Calculated properties

Within rev-vdW-DF2, the band of the antisymmetric N-C stretch of CH3 bonded to N (3 modes per cell) at the reacting site after the step La-O-H* + Hf(NMe2)4 → La-O-Hf(NMe2)3* + HNMe2 (earlier: LaCp3 binds at O-H and loses Cp as CpH, then H2O replaces the grafted group's Cp with OH, releasing CpH (twice)) on α-cristobalite SiO2(101) slab bearing 4.9 single silanols (≡Si-OH) per square nanometer of surface (1.6 nm² supercell) (remark: other bonds also changed, which the equation doesn't show; the product may have lower forms) is found to have a mean length of the stretching bonds of 1.457 Å.